{"formula": "As₄Ca₃P₂Sr₃", "sg": "P6̄2m, no. 189", "case": "point defect Vac_P⁰, periodic cell with 36 atoms", "xc": "TASK", "total magnetization of the cell [Bohr magnetons]": 1, "maximum site-projected spin moment [Bohr magnetons]": 0.047}
{"formula": "Ta2Mo", "sg": "I4/mmm", "case": "(110) surface, 6.8 Å film", "xc": "r²SCAN+SOC", "near-Fermi-level density of states (DOS, window half-width ≈ 0.2 eV) [states/eV per atom]": 0.991}
{"formula": "KNbO₃ (potassium niobate)", "sg": "Fd3̄m, no. 227", "case": "point defect Hf_Nb, 1 in every 8 substituted", "xc": "r2SCAN meta-GGA", "remark": "doubtful", "ΔE_sub [eV]": 0.63}
{"formula": "TiSi4C5", "sg": "Imm2", "case": "neutral Ti vacancy, 50-atom cell", "xc": "DD-PBE0", "calculated maximum gap around the Fermi energy [eV]": 1.392, "calculated energy gap between occupied and unoccupied states [eV]": 1.392, "total magnetization of the cell [Bohr magnetons]": 2, "maximum site-projected spin moment [Bohr magnetons]": 0.461}